{"compound": "Sr2HfZrO6", "space_group": "C2/m", "method": "r2SCAN", "density [g cm⁻³]": 6.519, "nearest-neighbor distance averaged over all atoms [angstrom]": 2.164, "a-axis lattice constant [angstrom]": 10.02, "lattice parameter b [angstrom]": 5.803, "c-axis lattice parameter [angstrom]": 5.824, "angle β between the conventional lattice vectors a and c [deg]": 125.5}
{"compound": "HgMn2O4", "space_group": "C2/c", "method": "PBE", "density [g cm⁻³]": 7.034, "nearest-neighbor distance averaged over all atoms [angstrom]": 1.978, "a-axis lattice constant [angstrom]": 8.391, "lattice parameter b [angstrom]": 8.252, "c-axis lattice parameter [angstrom]": 6.609, "angle β between the conventional lattice vectors a and c [deg]": 129.4}
{"compound": "BiGaN2", "space_group": "P3m1", "method": "PBE", "density [g cm⁻³]": 7.732, "nearest-neighbor distance averaged over all atoms [angstrom]": 2.079, "a-axis lattice constant [angstrom]": 3.366, "c-axis lattice parameter [angstrom]": 6.714, "average of the 4 shortest interatomic distances from the Bi site [angstrom]": 2.468}
{"compound": "L12 Pd3Pt", "space_group": "Pm-3m", "method": "PBE", "density [g cm⁻³]": 13.94, "nearest-neighbor distance averaged over all atoms [angstrom]": 2.788, "a-axis lattice constant [angstrom]": 3.943, "average of the 12 shortest interatomic distances from the Pd site [angstrom]": 2.788}
{"compound": "YInB2N4", "space_group": "R3m", "method": "PBEsol", "density [g cm⁻³]": 5.258, "nearest-neighbor distance averaged over all atoms [angstrom]": 1.911, "a-axis lattice constant [angstrom]": 2.824, "c-axis lattice parameter [angstrom]": 38.61, "average of the 6 shortest interatomic distances from the B site [angstrom]": 2.202}
{"compound": "InAl2GaN3Sb", "space_group": "P1", "method": "r2SCAN", "density [g cm⁻³]": 5.349, "nearest-neighbor distance averaged over all atoms [angstrom]": 2.008, "a-axis lattice constant [angstrom]": 6.414, "lattice parameter b [angstrom]": 6.524, "c-axis lattice parameter [angstrom]": 7.074, "average of the 4 shortest interatomic distances from the N site [angstrom]": 2.066}
{"compound": "K3NaHg8", "space_group": "P3m1", "method": "PBE", "density [g cm⁻³]": 7.717, "nearest-neighbor distance averaged over all atoms [angstrom]": 3.308, "a-axis lattice constant [angstrom]": 6.466, "c-axis lattice parameter [angstrom]": 10.37, "mean distance between the Hg site and its first-shell neighbors [angstrom]": 3.480}
{"compound": "MoNbCo6", "space_group": "P4/mmm", "method": "LDA", "density [g cm⁻³]": 10.20, "nearest-neighbor distance averaged over all atoms [angstrom]": 2.476, "a-axis lattice constant [angstrom]": 3.534, "c-axis lattice parameter [angstrom]": 7.071, "average of the 12 shortest interatomic distances from the Mo site [angstrom]": 2.479}
{"compound": "Mn2TiMoO7", "space_group": "Cm", "method": "PBEsol", "density [g cm⁻³]": 4.236, "nearest-neighbor distance averaged over all atoms [angstrom]": 1.849, "a-axis lattice constant [angstrom]": 6.448, "lattice parameter b [angstrom]": 8.733, "c-axis lattice parameter [angstrom]": 5.203, "angle β between the conventional lattice vectors a and c [deg]": 101.9}
{"compound": "chalcopyrite lithium thioindate", "method": "r2SCAN", "density [g cm⁻³]": 3.389, "nearest-neighbor distance averaged over all atoms [angstrom]": 2.446, "a-axis lattice constant [angstrom]": 5.699, "c-axis lattice parameter [angstrom]": 11.22, "average of the 4 shortest interatomic distances from the S site [angstrom]": 2.455, "measured": "LiInS2 (Pna21): density 3.44 g/cm³ (single crystal, annealed, rose-coloured)"}
{"compound": "SnPbSi", "space_group": "Cm", "method": "PBE", "density [g cm⁻³]": 6.029, "nearest-neighbor distance averaged over all atoms [angstrom]": 2.709, "a-axis lattice constant [angstrom]": 14.97, "lattice parameter b [angstrom]": 4.481, "c-axis lattice parameter [angstrom]": 6.431, "angle β between the conventional lattice vectors a and c [deg]": 115.3}
{"compound": "InGa3AlN5", "space_group": "P1", "system": "P1 atomic arrangement with 60% mixed pairs", "method": "PBE", "density [g cm⁻³]": 5.674, "nearest-neighbor distance averaged over all atoms [angstrom]": 1.958, "a-axis lattice constant [angstrom]": 5.644, "lattice parameter b [angstrom]": 6.542, "c-axis lattice parameter [angstrom]": 7.309}